Formula & Symmetry & System & Functional & Remark & Result \\
\hline
α-mercury & - & - & DFT-r2SCAN & doubtful: it relaxed to a cell whose proportions differ from the given one's by over 8% & DOS within ~0.2 eV of EF 0.287 states/eV per atom; Fermi-surface average of vF 11.97 10⁵ m/s \\
TiW5Ge2 & P-4m2 & at 12 GPa & DFT-PBEsol & - & DOS within ~0.2 eV of EF 0.411 states/eV per atom \\
Si₄CSn₃ & No. 25 & (001)-plane biaxial strain: +2%, cell clamped out of plane & DFT-r2SCAN & - & DOS within ~0.2 eV of EF 0.112 states/eV per atom; strain energy Es 8.543 meV atom⁻¹; mean biaxial stress (tension positive) 3.048 GPa \\
SrGe₂P₂ & No. 166 & -1.5% [0001] uniaxial strain & rev-vdW-DF2 & - & DOS within ~0.2 eV of EF 0.048 states/eV per atom; strain energy Es 1.061 meV atom⁻¹; tension-positive uniaxial stress -0.960 GPa \\
PbSiP₂ & No. 156 & (0001) plane strained biaxially by -4.5% & LAK & - & DOS within ~0.2 eV of EF 0.143 states/eV per atom \\
IrCo₂CuAl₄ & No. 166 & - & BLYP & - & DOS within ~0.2 eV of EF 0.582 states/eV per atom \\
TaNi₇ & No. 225 & +3% [110] uniaxial strain & PBEsol+SOC & - & DOS within ~0.2 eV of EF 1.265 states/eV per atom; maximum local spin moment 0.328 μB; largest single-atom μ_orb (magnitude) 0.043 μB \\
In₂O (indium suboxide) & No. 164 & - & WC & - & DOS within ~0.2 eV of EF 0.190 states/eV per atom; Fermi-surface average of vF 6.520 10⁵ m/s \\
V₄Mo₃Ru₂ & No. 164 & at a pressure of 8 GPa & SOGGA & - & DOS within ~0.2 eV of EF 0.670 states/eV per atom \\
Ir₂PtAl₃ & No. 65 & - & DFT-r2SCAN & doubtful: the average over energy may be far from the value at the Fermi level itself, and can even change the other way & DOS within ~0.2 eV of EF 0.182 states/eV per atom \\
SnHfS₃Te & No. 156 & - & r2SCAN-L & - & DOS within ~0.2 eV of EF 0.229 states/eV per atom \\
Mo₃MnIn₂C₂ & No. 156 & - & BEEF-vdW & - & DOS within ~0.2 eV of EF 0.606 states/eV per atom; spin polarization ratio near the Fermi energy -24.12 %; maximum local spin moment 2.410 μB \\
TiNb₆Ge & No. 38 & - & DFT-PBEsol & - & DOS within ~0.2 eV of EF 1.052 states/eV per atom \\
MgZnLa2Ge2 & Immm & - & DFT-r2SCAN & - & DOS within ~0.2 eV of EF 0.470 states/eV per atom; G_VRH 39.25 GPa; Young's modulus E in the Hill approximation 96.50 GPa; Voigt-Reuss-Hill Poisson ratio ν_VRH 0.229; isotropic aggregate VP 4.368 km/s; speed of sound (shear waves, polycrystal) 2.588 km/s \\
CaS2 & P-3m1 & - & vdW-DF-C09 & - & DOS within ~0.2 eV of EF 1.016 states/eV per atom; Fermi-surface average of vF 2.410 10⁵ m/s; E − E(Pna21) 639.2 meV atom⁻¹ \\
PdCuAsO & No. 129 & (001) plane strained biaxially by -0.75% & DFT-PBEsol & - & DOS within ~0.2 eV of EF 0.516 states/eV per atom; strain energy Es 1.341 meV atom⁻¹; mean biaxial stress (tension positive) -1.480 GPa \\
RhCo₄Ga₅ & No. 123 & -1% [001] uniaxial strain & BEEF-vdW & - & DOS within ~0.2 eV of EF 0.448 states/eV per atom; spin polarization ratio near the Fermi energy 28.75 %; maximum local spin moment 0.292 μB \\
TaTi₂Se₄Te₂ & No. 156 & (0001) plane strained biaxially by -1% & rev-vdW-DF2 & doubtful: the average over energy may be far from the value at the Fermi level itself, and can even change the other way & DOS within ~0.2 eV of EF 0.835 states/eV per atom \\
Fe₂MnNi & No. 225 & using the Fe₂MnPt cell parameters & DFT-HSE06 & - & DOS within ~0.2 eV of EF 0.412 states/eV per atom; spin polarization ratio near the Fermi energy -41.48 %; maximum local spin moment 4.168 μB \\
In3Al2As5 & C2/m & on the lattice of In3Al2P5 & DFT-r2SCAN & - & DOS within ~0.2 eV of EF 0.383 states/eV per atom \\
GdYP₂ & No. 166 & (0001) plane strained biaxially by +1.2% & DFT-r2SCAN & - & DOS within ~0.2 eV of EF 0.076 states/eV per atom; spin polarization ratio near the Fermi energy 31.79 %; maximum local spin moment 6.790 μB \\
Y₃Ni₂Ag₃ & No. 189 & - & DFT-r2SCAN & doubtful: the average over energy may be far from the value at the Fermi level itself, and can even change the other way & DOS within ~0.2 eV of EF 0.682 states/eV per atom \\
WSb₂ & No. 58 & - & WC & - & DOS within ~0.2 eV of EF 0.836 states/eV per atom \\
CaCoNiSn₂ & No. 119 & - & DFT-PBEsol & - & DOS within ~0.2 eV of EF 0.680 states/eV per atom; spin polarization ratio near the Fermi energy -8.78 %; maximum local spin moment 0.781 μB; magneto-crystalline anisotropy energy (MAE) per volume (positive values favour an easy axis) 0.253 MJ/m³; orbital contribution to the magnetic moment of the most magnetic element 0.083 μB; G_VRH 21.07 GPa \\
eta-AuSn₄ & No. 68 & +3% axial strain along [010] at fixed cross-section & mBEEF & - & DOS within ~0.2 eV of EF 0.437 states/eV per atom \\
Fe₃Pt₂Pd₃ & No. 115 & (001)-plane biaxial strain: +4.5%, cell clamped out of plane & DFT-PBEsol & - & DOS within ~0.2 eV of EF 0.961 states/eV per atom; spin polarization ratio near the Fermi energy -53.95 %; maximum local spin moment 3.126 μB; mean biaxial stress (tension positive) 16.18 GPa \\
Mo₄Cr & No. 87 & - & DFT-r2SCAN & - & DOS within ~0.2 eV of EF 0.623 states/eV per atom \\
TiPtAu & I4mm & - & DFT-PBEsol & - & DOS within ~0.2 eV of EF 0.472 states/eV per atom; Fermi-surface average of vF 3.981 10⁵ m/s \\
Ti₃NbCN₃ & No. 38 & - & DFT-PBEsol & - & DOS within ~0.2 eV of EF 0.349 states/eV per atom; G_VRH 196.3 GPa; Young's modulus E in the Hill approximation 483.3 GPa; Voigt-Reuss-Hill Poisson ratio ν_VRH 0.231; isotropic aggregate VP 9.528 km/s; speed of sound (shear waves, polycrystal) 5.636 km/s \\
In₄AlN₃P₂ & No. 8 & - & DFT-r2SCAN & - & DOS within ~0.2 eV of EF 0.037 states/eV per atom \\
V₃Pb & No. 63 & - & DFT-r2SCAN & - & DOS within ~0.2 eV of EF 0.755 states/eV per atom; G_VRH 57.91 GPa; Young's modulus E in the Hill approximation 151.1 GPa; Voigt-Reuss-Hill Poisson ratio ν_VRH 0.304; isotropic aggregate VP 4.687 km/s; speed of sound (shear waves, polycrystal) 2.487 km/s \\
MnNi6 & C2/m & on the lattice of MnFe6 & DFT-r2SCAN & - & DOS within ~0.2 eV of EF 0.902 states/eV per atom; spin polarization ratio near the Fermi energy -66.25 %; maximum local spin moment 3.339 μB \\